Computed values

An O atom (bonded to 2 In, 1 Ga and 1 Zn; 3.35 Å from the defect) at an O vacancy holding two H (charge +2; as one H on metal and a hydroxyl; the missing O was bonded to 2 Ga and 2 Zn; nearest metals Ga at 1.8 Å, Ga at 1.9 Å, Zn at 2.6 Å, Zn at 3.4 Å and Zn at 3.6 Å) in amorphous InGaZnO4 of low density (5.24 g/cm³) was studied in r²SCAN (remark: such values missed their lab check; a learned potential made the glass; includes a lasting rearrangement of the glass), where its ¹⁷O NMR quadrupolar coupling parameter C_Q equals 4.44 MHz and its η_Q equals 0.29.
Within HSE06 on r2SCAN geometries, an O atom (bonded to 2 Ga and 2 Zn; to 2 Ga and 1 Zn without the defect; 3.56 Å from the defect) at an O vacancy holding two H (charge +2; as one H on metal and a hydroxyl; the missing O was bonded to 1 In, 2 Ga and 1 Zn; nearest metals Ga at 1.7 Å, Ga at 2.2 Å, In at 2.4 Å, Zn at 2.5 Å and Zn at 3.6 Å) in amorphous In-Ga-Zn oxide (In:Ga:Zn = 1:2:1) (remark: such values missed their lab check; a learned potential made the glass) is found to have a ¹⁷O NMR quadrupolar coupling parameter C_Q of 4.20 MHz.
An O atom (bonded to 1 In and 2 Ga at 1.82 to 2.09 Å) in amorphous In-Ga-Zn oxide (In:Ga:Zn = 1:3:2) (defect-free, quenched sample 2) was studied in LAK on r2SCAN geometries (remark: such values missed their lab check; a learned potential made the glass), where its ¹⁷O NMR quadrupolar coupling parameter C_Q equals 4.05 MHz.
An O atom (bonded to 1 Ga and 3 Zn; to 1 In, 1 Ga and 2 Zn without the defect; 3.60 Å from the defect) at interstitial H (charge -1; as a hydroxyl; nearest metals Zn at 2.4 Å, Zn at 2.5 Å, Zn at 2.6 Å, Ga at 2.6 Å and Zn at 3.0 Å) in amorphous In-Ga-Zn-O (In:Ga:Zn = 1:3:6) was studied in r²SCAN (remark: such values missed their lab check; a learned potential made the glass; metals trap two of the electrons, and in HSE06 such forms are almost never as stable as charge +1; includes a lasting rearrangement of the glass), where its ¹⁷O NMR quadrupolar coupling parameter C_Q equals 1.34 MHz and its η_Q equals 0.37.